B2NP [R3m] was studied in DFT (LDA) (remark: doubtful: the gap is so narrow that the bands may be crossed or inverted), where its calculated E_g equals 0.09 eV.

Within DFT-PBEsol, the Ru3Ta2Ti(101) surface [P4/mmm] (5.8 Å thin film) is found to have a calculated E_g of 0.00 eV.